Simulation summary

Task: estimate the DFT-r2SCAN result for OsRuTiSi in F4̄3m.
Answer: cell volume per atom 13.4 Å³/atom

Task: estimate the DFT-r2SCAN result for Hf₂CuRbTe₅ in P2₁/m.
Answer: cell volume per atom 33.6 Å³/atom

Q: What does DFT-r2SCAN give for PbLuLi in P6₃mc?
A: The cell volume per atom is 22.5 Å³/atom.

Task: estimate the DFT-r2SCAN result for LiCo2Pd4Cu in R-3m.
Answer: cell volume per atom 13.3 Å³/atom

Task: estimate the DFT-PBE result for Mn3Be in Pm-3n.
Answer: cell volume per atom 9.9 Å³/atom

Q: What does DFT-r2SCAN give for Mn₂LiNS in P4/mmm?
A: The cell volume per atom is 13.2 Å³/atom.

Q: What does r2SCAN+U give for Co₂KF₆ in F4̄3m?
A: The cell volume per atom is 13.6 Å³/atom.

Task: estimate the DFT-r2SCAN result for MnTlO₃ in Pnma.
Answer: cell volume per atom 11.3 Å³/atom